| formula | space group | case | functional | remark | result |
|---|---|---|---|---|---|
| an O vacancy near the interface of HfO2 on GaN(0001) | - | 4.8 Å into the amorphous HfO2 from interface 1, the Ga face, (0001), of GaN against HfO2, total charge +1, reaction: H in the O vacancy → the vacancy + H on a nearby anion | r2SCAN + transition-state theory with a kT/h prefactor | one path at one site in one model; a higher saddle may be missing; not checked against measurements | log10 of the zero-point-corrected forward rate per second (at 125 °C) -22.3; log10 of the zero-point-corrected forward rate per second (at 400 °C) -7.7; log10 of the zero-point-corrected reverse rate per second (at 125 °C) 6.1; log10 of the zero-point-corrected reverse rate per second (at 400 °C) 9.1 |
| low-density non-crystalline InGaZnO4 (mass density 5.24 g/cm³) | - | Ga atom (bonded to 5 O; 3.59 Å from the defect) at an O vacancy (charge +2; the missing O was bonded to 1 In, 1 Ga and 1 Zn; nearest metals Ga at 2.4 Å, In at 2.5 Å, Zn at 2.6 Å, Ga at 2.8 Å and Zn at 3.3 Å) | r²SCAN | not checked against measurements; a learned potential made the glass; without the cell's charged background, about 0.2 eV higher per unit of positive charge; with the core hole its sign may differ | initial-state Ga 1s binding-energy shift (relative to its element's mean in the defect-free film) 0.00 eV; initial-state Ga 1s binding-energy shift (relative to the same atom without the defect) 0.12 eV |
| wurtzite AlN | P63mc | H–vacancy complex (H(i)–Vac(N)), charge state -2, Cs symmetry | PBEsol at r2SCAN's lattice | - | mean distance from H to 2 Al neighbours (for the defect's H) 1.643 Å |
| the reaction CH3CH2CH2* → CH3CH2CH* + H* on Al/Cu-terminated θ-CuAl2(101) | - | - | r2SCAN+rVV10//rev-vdW-DF2 | the same calculation in rev-vdW-DF2 missed its lab check | activation barrier from the adsorbed reactant 1.24 eV |
| SiH3CH3* → SiH2CH3* + H* on F-precovered, Si-terminated tetragonal WSi2(112) (16.9 F/nm²) | - | in-plane cell area 1.24 nm² | rev-vdW-DF2 | this method missed its lab check on clean surfaces' barriers; the layer has a lower arrangement that the search missed; the surface itself rearranges; counts from the reactant's rearranged layer; the top may be too high, as its layer is in a higher form than the reactant's; may include a further rebuilding of the surface | energy of the transition state relative to the gas-phase reactant 1.53 eV |
| hydroxylated α-cristobalite SiO2(101) with 4.9 single silanols per nm² | - | reaction O-TaCl4* + AlHMe2 → O-TaHCl3* + AlMe2Cl (ligand swap with a co-reactant; following O-H* + TaCl5 → O-TaCl4* + HCl; the grafted Ta is bonded to one O and one OH of the surface), A = 1.63 nm² per surface cell | RPBE//r2SCAN+rVV10 | not checked against measurements | reaction energy (from the separated reactants to the separated products) -0.43 eV; reaction energy (from the separated reactants to the separated products, at the best site found) -0.72 eV; reaction energy (from the separated reactants to the adsorbed products, before desorption) -0.97 eV; desorption energy of the gaseous product 0.53 eV |
| wet chemical oxidation of the Cd-Se bond in CdSe (cluster model Cd(OH)(H2O)2-SeH) by aqueous Br2 | - | explicit solvation by 3 extra waters, 1 molar etchant, oxidation in more than one elementary step | ωB97M-V/SMD//B3LYP-D4 | this method missed its lab check; the vibrations don't confirm a saddle; includes the metal's uptake of water; the metal may hold too few waters | electronic energy of the fifth transition state relative to the separated reactants (Cd-Se breaks) -189.2 kJ/mol |
| gaseous MeSO3H | - | name: methanesulfonic acid | G0W0@ωB97X-D3(BJ)//ωB97X-D3(BJ) | - | binding energy of occupied level 7 (counted from the highest, with levels of like energy grouped) 16.3 eV; binding energy of occupied level 8 (counted from the highest, with levels of like energy grouped) 17.1 eV; binding energy of occupied level 9 (counted from the highest, with levels of like energy grouped) 17.5 eV; binding energy of occupied level 10 (counted from the highest, with levels of like energy grouped) 18.7 eV |
| (0001) face of hexagonal-phase La2O3 after hydroxylation, with OH at an areal density of 10.0 nm⁻² | - | surface O atom (bonded to H and 2 La, and to In of the adsorbate; donating an H bond to O; 0.2 Å above the adsorbate-free surface's top heavy atom) beside the adsorbed product of the step O-H* + InMe3 → O-InMe2* + CH4, adsorbed at a surface density of 0.83 × 10¹⁴ per cm² | r2SCAN ΔSCF on r2SCAN+rVV10 geometries | its lab check passed, but had no case like this; one of several forms of this termination; the surface is metastable, as it has a lower form; the substrate's O line converged slowly; the product may have lower forms; a little less sure, as it converged slowly | core-level O 1s binding-energy shift (relative to the substrate's own line) 2.34 eV; final-state (screening) part of the O 1s shift (relative to the substrate's own line) 1.07 eV |
| initially bare monoclinic ZrO2(-111), after adsorbing 5.3 HBr per nm² | - | removal of one surface atom as ZrBr4(g), 1.33 nm² cell | RPBE//r2SCAN+rVV10 | not checked against measurements; a rebuilt layer, which a real surface needn't reach; an upper bound | removal energy (at the easiest site found, with any ligands taken from the surface) 2.13 eV |
| LiNbO3-type TaLiO3 | - | Fe at an interstitial site (Fe(i)) | DD-RSH-CAM | - | distance from the Fe atom to its nearest neighbour, O (charge +6) 1.91 Å |
| polar orthorhombic HfO2 | Pca21 | Y–La complex (Y(Hf)–La(Hf)), global-minimum configuration found for each charge state | r²SCAN | not checked against measurements | lowest principal value of the elastic dipole (positive if it expands the crystal) (charge 0) 22.8 eV; middle principal value of the elastic dipole (positive if it expands the crystal) (charge 0) 27.2 eV; highest principal value of the elastic dipole (positive if it expands the crystal) (charge 0) 35.4 eV |
| the gas-phase dissociative ionization e⁻ + Ni(OH)(dmap) → Ni(dmap)⁺ + OH + 2 e⁻ | - | dmap: 1-dimethylamino-2-propoxo | ωB97M-V//ωB97X-D3(BJ) | not checked against measurements | thermochemical threshold energy at 0 K 10.56 eV |
| reaction of Nb(CH3O)5 with Si2H6 to form Nb(CH3O)4(SiH3) and SiH3OCH3 in the gas phase | - | - | ωB97M-V//ωB97X-D3(BJ) | not checked against measurements | Gibbs energy of reaction at 100 °C and 1 bar 15.4 kJ/mol; Gibbs energy of reaction at 200 °C and 1 bar 14.3 kJ/mol; Gibbs energy of reaction at 300 °C and 1 bar 13.4 kJ/mol; Gibbs energy of reaction at 400 °C and 1 bar 12.5 kJ/mol |
| bare Ta(110) | - | ordered monolayer of the phosphonic acid C6H2F5O3P (R-PO(OH)2 → RPO3H* + ½ H2, R = pentafluorophenyl) | BEEF-vdW on rev-vdW-DF2 geometries | not checked against measurements; a small difference, which magnifies errors | reaction energy per added molecule (on going from 3.26 to 3.72 per nm², negative if favourable) -1.8 eV; reaction energy per added molecule (on going from 3.72 to 4.35 per nm², negative if favourable) -2.1 eV |
| adsorbate-free Al(111) surface | - | ordered monolayer of the carboxylic acid C11H5F17O2 (R-COOH → RCOO* + ½ H2, R = 1H,1H,2H,2H-perfluorodecyl), coverage 2.9 molecules nm⁻², 1 per surface cell | optB88-vdW on rev-vdW-DF2 geometries | not checked against measurements; a thicker slab binds a little more weakly | reaction energy per molecule (from the uncoated surface and the gas, negative if favourable) -3.07 eV |